Computed values

Task: estimate the DFT-r2SCAN result for Ni5Si (space group P4/mmm, No. 123).
Answer: volume 10.5 Å³/atom

Task: estimate the DFT-HSE06 result for ScVO3 (space group Ibca).
Answer: calculated band gap 2.51 eV